Calculated properties

crystal; space group; method; alloy formation enthalpy from the F-43m parent compounds CdS and MgS [meV/atom]
ordered Mg0.25Cd0.75S; P-43m; SCAN; 0.778